DFT results

We ran isotropic Eliashberg theory in r2SCAN on TbYSe2 (R-3m) and found that its superconducting Tc within the isotropic approximation to Eliashberg theory is 5.3 K.
When TiV3C4 (R-3m, #166) (spin-orbit: if heavy) is calculated with isotropic Eliashberg theory in r2SCAN, the superconducting Tc within the isotropic approximation to Eliashberg theory is 15.2 K.
We ran isotropic Eliashberg theory in PBEsol on SrGaSn (P3m1, #156) and found that its superconducting Tc within the isotropic approximation to Eliashberg theory is 4.1 K.
We ran isotropic Eliashberg theory in PBEsol on Pd4BH2 (Cmmm, #65) and found that its superconducting Tc within the isotropic approximation to Eliashberg theory is 0.2 K.
We ran Eliashberg theory (on r2SCAN's linear response, with PBEsol's spin-orbit correction) on HfTi2N3 (Immm, #71) (spin-orbit: if heavy) and found that its superconducting Tc within the isotropic approximation to Eliashberg theory is 11.5 K, its anisotropic Eliashberg Tc with the r2SCAN functional (incl. SOC correction, if any) is 12.1 K, its electron-phonon coupling constant λ is 0.82, its logarithmic moment ω_log of the Eliashberg spectral function at the r2SCAN level, after any spin-orbit correction is 26.5 meV, its γ (r2SCAN, with SOC correction if any) is 10.20 mJ/(mol K²) and its London magnetic penetration depth of the defect-free crystal (r2SCAN plus any SOC correction) is 38 nm.
When LiMgB4 (P6/mmm, #191) (spin-orbit: if heavy) is calculated with isotropic Eliashberg theory in r2SCAN, the superconducting Tc within the isotropic approximation to Eliashberg theory is 19.3 K.
We ran isotropic Eliashberg theory in r2SCAN on Zr8N9 (P-31m, #162) (spin-orbit: if heavy) and found that its superconducting Tc within the isotropic approximation to Eliashberg theory is 6.3 K.
We ran isotropic Eliashberg theory in r2SCAN on Pd12P2H5 (Pmm2) (spin-orbit: if heavy) and found that its superconducting Tc within the isotropic approximation to Eliashberg theory is 3.8 K.
When ZrTiN2 (I41/amd, #141) (spin-orbit: if heavy) is calculated with isotropic Eliashberg theory in r2SCAN, the superconducting Tc within the isotropic approximation to Eliashberg theory is 16.6 K.
We ran isotropic Eliashberg theory in r2SCAN on BeB2 (Cmcm, #63) and found that its superconducting Tc within the isotropic approximation to Eliashberg theory is 0.0 K.
When TiMoC2 (I41/amd, #141) is calculated with isotropic Eliashberg theory in PBEsol, the superconducting Tc within the isotropic approximation to Eliashberg theory is 19.6 K.
When ScTi4N5 (I4/m, #87) (spin-orbit: if heavy) is calculated with isotropic Eliashberg theory in r2SCAN, the superconducting Tc within the isotropic approximation to Eliashberg theory is 9.7 K.
When Y4InN3 (P63/mmc, #194) (spin-orbit: if heavy) is calculated with isotropic Eliashberg theory in r2SCAN, the superconducting Tc within the isotropic approximation to Eliashberg theory is 0.2 K.
When Sc6SeS5 (P-3m1, #164) is calculated with isotropic Eliashberg theory in r2SCAN, the superconducting Tc within the isotropic approximation to Eliashberg theory is 3.2 K.
When LiIn3Se4 (Pm-3m, #221) is calculated with isotropic Eliashberg theory in r2SCAN, the superconducting Tc within the isotropic approximation to Eliashberg theory is 1.3 K.
When TiVC2 (P-3m1, #164) (spin-orbit: if heavy) is calculated with isotropic Eliashberg theory in r2SCAN, the superconducting Tc within the isotropic approximation to Eliashberg theory is 14.2 K.
When Ti2NbCN2 (R3m) is calculated with isotropic Eliashberg theory in r2SCAN, the superconducting Tc within the isotropic approximation to Eliashberg theory is 3.4 K.
When Y2BC (C2/m, #12) (spin-orbit: if heavy) is calculated with isotropic Eliashberg theory in r2SCAN, the superconducting Tc within the isotropic approximation to Eliashberg theory is 0.0 K.
We ran Eliashberg theory (on r2SCAN's linear response, with PBEsol's spin-orbit correction) on Ta9W (P4/m, #83) (spin-orbit: if heavy) and found that its superconducting Tc within the isotropic approximation to Eliashberg theory is 6.2 K, its anisotropic Eliashberg Tc with the r2SCAN functional (incl. SOC correction, if any) is 6.4 K, its electron-phonon coupling constant λ is 0.84, its logarithmic moment ω_log of the Eliashberg spectral function at the r2SCAN level, after any spin-orbit correction is 12.9 meV, its γ (r2SCAN, with SOC correction if any) is 50.34 mJ/(mol K²) and its London magnetic penetration depth of the defect-free crystal (r2SCAN plus any SOC correction) is 40 nm.
We ran isotropic Eliashberg theory in r2SCAN on Nb3B2 (P4/mbm) and found that its superconducting Tc within the isotropic approximation to Eliashberg theory is 0.0 K.
We ran isotropic Eliashberg theory in r2SCAN on Li5B6C6 (P-31m) (spin-orbit: if heavy) and found that its superconducting Tc within the isotropic approximation to Eliashberg theory is 25.8 K.
We ran isotropic Eliashberg theory in r2SCAN on Pd3S (Cmcm, #63) (spin-orbit: if heavy) and found that its superconducting Tc within the isotropic approximation to Eliashberg theory is 0.0 K.
We ran isotropic Eliashberg theory in r2SCAN on BaTiNb2N4 (P4/nmm, #129) (spin-orbit: if heavy) and found that its superconducting Tc within the isotropic approximation to Eliashberg theory is 3.5 K.
We ran isotropic Eliashberg theory in r2SCAN on Tb2ScSe3 (P-3m1, #164) and found that its superconducting Tc within the isotropic approximation to Eliashberg theory is 6.3 K.